r²SCAN-D4//ωB97X-D3(BJ) gives the electron-induced heterolytic cleavage CHFBr2 → CHBr2⁺ + F⁻ in the gas phase (remark: not checked against measurements) a minimum energy thermochemically required for the reaction at 0 K of 9.31 eV. B2GP-PLYP-D3(BJ)//ωB97X-D3(BJ) predicts that the gas-phase dissociative electron attachment e⁻ + MoOCl(OiPr) → MoO(OiPr)⁻ + Cl (remark: not checked against measurements) has a minimum energy thermochemically required for the reaction at 0 K of 3.46 eV. B2GP-PLYP-D3(BJ)//ωB97X-D3(BJ) gives the gas-phase dissociative ionization e⁻ + TeMe(SiH3) → Te(SiH3)⁺ + CH3 + 2 e⁻ (remark: not checked against measurements) a minimum energy thermochemically required for the reaction at 0 K of 10.60 eV. B2GP-PLYP-D3(BJ)//ωB97X-D3(BJ) predicts that the gas-phase dissociative electron attachment e⁻ + ZrCl4(PMe3) → ZrCl3(PMe3)⁻ + Cl (remark: not checked against measurements) has a minimum energy thermochemically required for the reaction at 0 K of 3.82 eV. ωB97M-V//ωB97X-D3(BJ) gives the gas-phase dissociative electron attachment e⁻ + TaF4(NHMe) → TaF4 + NHMe⁻ (remark: not checked against measurements) a minimum energy thermochemically required for the reaction at 0 K of 3.60 eV. CCSD(T)//ωB97X-D3(BJ) gives the gas-phase dissociative electron attachment e⁻ + SiMe3(NMe2) → SiMe2(NMe2)⁻ + CH3 (remark: not checked against measurements) a minimum energy thermochemically required for the reaction at 0 K of 2.97 eV. r²SCAN-D4//ωB97X-D3(BJ) gives the NH2CH⁺ + H + 2e⁻ channel in electron ionization of gaseous CH2NH2 (parent molecule: aminomethyl radical) (remark: not checked against measurements) a minimum energy thermochemically required for the reaction at 0 K of 11.28 eV. B2GP-PLYP-D3(BJ)//ωB97X-D3(BJ) gives the electron-induced heterolytic cleavage VO(OH) → V(OH)⁺ + O⁻ in the gas phase (remark: not checked against measurements) a minimum energy thermochemically required for the reaction at 0 K of 12.00 eV.